Computed values

compound, space group, case, theory, remark, result
o-HfO2, #29, "Ta incorporated on the Hf sublattice (Ta(Hf)), spin magnetic moments of 1 and 0 μB in charge states -2 and -3, respectively, metastable in charge state -3", HSE06 hybrid DFT, "one charge is never the lowest (negative U); such barriers missed their lab check, and real ones can be far lower", "height of the crossing point above the initial-state minimum in the configuration coordinate diagram, electron capture at q = -2 0.06 eV; Marcus activation energy for electron capture by the defect in charge state -2 0.03 eV"
VN, #187, Co(i) diffusion, r2SCAN meta-GGA, not checked against measurements, "Em (3D) 2.69 eV; solution energy at the highest saddle point, relative to bulk Co 10.13 eV"
BaAlGeF, P4/nmm, -, r2SCAN meta-GGA, -, lattice parameter a 4.227 Å; cell length c 9.894 Å
zircon-type HfSiO4, -, "N incorporated on the O sublattice (N(O)), spin-1/2 center with charge +2 and roughly C1 symmetry", HSE06 hybrid DFT, "a lower, rearranged state exists", spin population summed over all Hf atoms 0.00 electrons; spin population summed over all N atoms 0.80 electrons; spin population summed over all O atoms 0.19 electrons; spin population summed over all Si atoms 0.01 electrons
gas-phase dissociation Sb(NMe2) → Sb + NMe2, -, -, B2GP-PLYP-D3(BJ)//ωB97X-D3(BJ), not checked against measurements; a ground state's spin is unsure, bond cleavage energy at 0 K 1.90 eV
first transition state in the aqueous oxidation of the Si-Si bond of Si(GeH3)2(OH)-SiH3 (a cluster model of SiGe) by HO2⁻, -, "3 further explicit waters, etchant at 1 mol/L, multistep oxidation; at this point: Si-O forms", ωB97M-V/SMD//B3LYP-D4, -, Wiberg bond order between the central Si and the leaving Si 0.94; central Si atomic charge (IAO) 0.67 e; q_IAO(leaving Si) 0.36 e; WBI of the forming Si–O bond 0.17
methylated amorphous SiO2 with 2.8 Si-CH3/nm² and 1.4 OH/nm² (model of SiOCH), -, "reaction O-H* + Ta(NMe2)5 → O-Ta(NMe2)4* + HNMe2 (Ta(NMe2)5 = pentakis(dimethylamido)tantalum) at a full inhibitor layer of bis(dimethylamino)dimethylsilane (bound by SiMe2(NMe2)2 + H* → SiC4H12N* + C2H7N; 0.7 per nm²), 1.45 nm² supercell", optB88-vdW//r2SCAN+rVV10, "not checked against measurements; from a constrained structure, not a true saddle; one patch of a glass that a learned potential made; the slab may have a lower form", "transition-state energy relative to the separated reactants 0.03 eV; activation energy Ea referenced to the adsorbed state 1.06 eV; inhibitor-induced shift in transition-state energy (inhibited minus uninhibited surface, each at its best site) 1.19 eV"
CH3N(CH3)CH2C(CH3)(O)O(a) → CH3N(CH2)CH2C(CH3)(O)O(a) + H(a) on the Cu(111) facet, -, -, harmonic transition-state theory on RPBE//rev-vdW-DF2, -, "log10(kf/s⁻¹) at 200 °C 6.0; log10(kf/s⁻¹) at 300 °C 7.4; log10(kf/s⁻¹) at 400 °C 8.4; log10 kb (s⁻¹ per site, unit coverages) at 300 °C 11.5"
hydroxylated anatase TiO2(001) with 4.7 terminal OH/nm² after adsorption of 4.7 HF/nm², -, 1.28 nm² surface cell, r2SCAN+rVV10, "a rebuilt layer, which a real surface needn't reach", valence band maximum of the slab relative to vacuum -7.46 eV; CBM of the slab vs. vacuum -4.76 eV
gas-phase dissociative electron attachment e⁻ + TiF4(OMe2) → TiF3(OMe2)⁻ (as loosely held pieces) + F, -, -, ωB97M-V//ωB97X-D3(BJ), not checked against measurements; a ground state's spin is unsure, thermodynamic threshold energy at 0 K 4.92 eV
fragmentation of adsorbed CH3CH into CH3 and CH adspecies on Si-terminated t-MoSi2(112), -, -, rev-vdW-DF2, this method missed its lab check, activation energy from the adsorbed reactant 1.80 eV
amorphous In2O3, -, "O atom (bonded to 3 In; 3.83 Å from the defect) at interstitial H (charge -1; as a hydroxyl; nearest metals In at 2.6 Å, In at 2.7 Å, In at 2.8 Å, In at 2.9 Å and In at 2.9 Å)", HSE06 on r2SCAN geometries, "such values missed their lab check; a learned potential made the glass; it may ionize in a larger cell; metals trap two of the electrons, and in HSE06 such forms are almost never as stable as charge +1; includes a lasting rearrangement of the glass", oxygen-17 quadrupolar coupling C_Q 5.23 MHz
"V_O defect in a stack of a-SiO2 sandwiched between TiN(001) electrodes, with added O at an areal density of 1.7 nm⁻²", -, "1.9 Å from the outermost electrode layer at interface 2, site with 1 Si + 1 Ti nearest neighbours, areal density 8.6×10¹³ cm⁻²", HSE06 hybrid DFT, one site in one model; only its sign was checked against measurements, electron barrier shift (positive for an increase in effective work function) 0.22 eV
CO2* → CO* + O* on Mo(110) already carrying 5.3 × 10¹⁴ C adatoms/cm², -, surface cell area 1.12 nm², r2SCAN+rVV10//rev-vdW-DF2, not checked against measurements; the surface itself rearranges; the layer rearranges into a lower form than its reference; the layer has a lower arrangement that the search missed, ΔE of reaction with adsorbates at infinite separation -1.38 eV
"Pbcn GeO2 (001) slab model (α-PbO2 prototype, 3 cation layers, no substrate)", -, "indices defined for lattice constants 4.3, 5.3, 4.8 Å, nothing adsorbed", r2SCAN+rVV10, not checked against measurements, energy of the parent bulk crystal relative to bulk rutile (P42/mnm) 99.7 meV per cation
P4mm BaTiO3(001) ferroelectric capacitor with SrO-terminated SrRuO3(001) top and bottom electrodes in short circuit, -, "17 cation planes thick, ending in TiO2, cubic perovskite SrRuO3 strained to fit the film, abrupt single-domain model, with Hf in place of all the outermost cations at its top interface, polarized away from the top interface", TASK on r2SCAN+rVV10 geometries, not checked against measurements, "ΔΦBn (top interface, vs. stoichiometric interface) -0.06 eV"